Calculated properties

At the r2SCAN level, an O atom (neighbours Ga at 1.75 Å (which has 4 O), Zn at 1.90 Å (4 O), In at 2.16 Å (4 O); 3.3 Å from the defect) at an O vacancy holding one H (charge -1; as H on metal; the missing O was bonded to 2 In and 2 Zn; nearest metals In at 1.7 Å, Zn at 1.8 Å, In at 2.1 Å, Zn at 2.3 Å and Ga at 3.4 Å) in low-density a-InGaZnO4 (ρ = 5.24 g/cm³) (remark: such values missed their lab check; a learned potential made the glass; it may ionize in a larger cell; metals trap two of the electrons, and in HSE06 such forms are almost never as stable as charge +1) shows a NQCC C_Q for ¹⁷O of 4.68 MHz and a ηQ of 0.59.